Calculated properties

hexagonal BeNaAs(11-20) surface [P63/mmc, #194], t_film = 7.6 Å
functional: DFT (PBE)
IP: 4.42 eV

tetragonal Hf2PbSrO6(1 0 0) surface [I-42m, #121], t_film = 8.6 Å
functional: DFT (PBEsol)
IP: 5.72 eV

As2Sb2SeTe2S3, two-dimensional crystal
functional: HSE06@PBE
remark: doubtful
IP: 5.42 eV

β-cristobalite SiO2 [I-42d], (110) surface, 10.7 Å film
functional: PBE0@PBE
IP: 9.97 eV
measured: SiO2 (amorphous): ionisation energy 9.4 eV